Computed values

Calculations on the reaction HCHO* → CH2* + O* on Si/Ti-terminated C54-TiSi2(131) (axes a < b < c) with optB88-vdW//rev-vdW-DF2 (remark: not checked against measurements) yield a reaction energy (each species adsorbed separately) of -1.55 eV. With r²SCAN on HSE06 geometries, we obtain for molybdenum substituting for gallium in wurtzite gallium nitride in P6<sub>3</sub>mc (charge +1, spin 1, about C3v symmetry, nucleus: Ga with 4 N at 1.94 to 1.98 Å, 3.27 Å from the atom with the most spin, mean of 3 alike) a quadrupole coupling eQVzz/h of ⁶⁹Ga of 10.4 MHz and a net spin on the atom (in its Voronoi cell) of 0.012 electrons.